DFT results

- Co1 Ir1 Ta10 (space group C2/m): rev-vdW-DF2 net magnetization 0.05 Bohr magnetons per atom
- rock-salt CrN (space group Fm-3m): PBEsol+SOC net magnetization 1.23 Bohr magnetons per atom
- Al1 Co2 Mn1 (space group P4/mmm): HSE12s net magnetization 1.97 Bohr magnetons per atom [experiment: Al1 Co2 Mn1 (Fm-3m): saturation moment per atom = 1.01 μB (bulk)]
- Ba2FeLi (space group R3m): LDA net magnetization 0.00 Bohr magnetons per atom
- Ta2VCu (space group P42/mmc): r²SCAN+D3(BJ) net magnetization 0.32 Bohr magnetons per atom
- Fe1 Na1 O3 (space group R-3): PBEsol+SOC net magnetization 0.00 Bohr magnetons per atom
- Co2 Sc3 Zn1 (space group P4/mmm): HISS net magnetization 0.13 Bohr magnetons per atom
- Ag1 Cu1 Ti1 (space group I4mm): HSE06 net magnetization 0.21 Bohr magnetons per atom
- FeB-type manganese monoboride, -2% (100) biaxial strain: r2SCAN net magnetization 1.04 Bohr magnetons per atom [experiment: unstrained MnB (Pnma): saturation moment per atom = 0.96 μB]
- Al4 Fe1 Mn3 (space group P4/mmm), +3% (110) biaxial strain: PBEsol net magnetization 0.80 Bohr magnetons per atom
- Co1 In2 Sc3 (space group P4/mmm): PBEsol+SOC net magnetization 0.06 Bohr magnetons per atom
- Al1 Au6 Mo1 (space group P4/mmm): HISS (remark: not the ground state) net magnetization 0.48 Bohr magnetons per atom
- L12 VPd3, +2.4% (111) biaxial strain: optB88-vdW (remark: not the ground state) net magnetization 0.32 Bohr magnetons per atom
- Fe2 H2 O1 S2 Sr2 (space group I4/mmm), at the lattice parameters of Sr2Fe2OS2F2: r2SCAN net magnetization 0.89 Bohr magnetons per atom
- Co1 Nb2 (space group I4/mmm): LDA net magnetization 0.08 Bohr magnetons per atom
- Au1 Cu4 Er1 (space group F-43m): PBEsol+SOC net magnetization 0.41 Bohr magnetons per atom
- Ag1 Ni3 Pd1 (space group C2/c): r2SCAN net magnetization 0.50 Bohr magnetons per atom
- Co6 Mn1 Si4 V1 (space group C2/m): PBEsol+SOC net magnetization 0.76 Bohr magnetons per atom
- MoPt2S6 (space group C2/m): r²SCAN+rVV10 net magnetization 0.22 Bohr magnetons per atom
- GdCu2In (space group Fm-3m): PBEsol net magnetization 1.77 Bohr magnetons per atom
- MoWF10 (space group P-1): rVV10 net magnetization 0.17 Bohr magnetons per atom
- Fe6ZnSi (space group P4/mmm): PBEsol+SOC net magnetization 1.58 Bohr magnetons per atom
- Cu6 O8 Si1 (space group F-43m): PBEsol+SOC net magnetization 0.34 Bohr magnetons per atom
- Mn1 Sn1 (space group P6/mmm): HSE06 net magnetization 2.00 Bohr magnetons per atom
- Mn1 Pd2 (space group C2/m): r²SCAN+rVV10 (remark: not the ground state) net magnetization 1.56 Bohr magnetons per atom
- Ge1 Ni8 Sn1 (space group C2/m), at the lattice parameters of Pd8SnGe: r2SCAN net magnetization 0.46 Bohr magnetons per atom
- Al1 Sm2 Zn1 (space group Cmmm): MS1 net magnetization 2.97 Bohr magnetons per atom
- Cr1 Cu2 O2 (space group P-3m1): PBEsol (remark: not the ground state) net magnetization 0.53 Bohr magnetons per atom
- Fe1 La2 O6 Zn1 (space group R-3), under 10 GPa: PBEsol+SOC net magnetization 0.20 Bohr magnetons per atom
- K2CrH5 (space group P4/mmm): r2SCAN net magnetization 0.00 Bohr magnetons per atom
- Co1 Mg4 Ni1 Sc4 (space group Cmmm): r2SCAN net magnetization 0.16 Bohr magnetons per atom
- Cr1 S2 Sn1 (space group R-3m): HSE12s (remark: not the ground state) net magnetization 0.75 Bohr magnetons per atom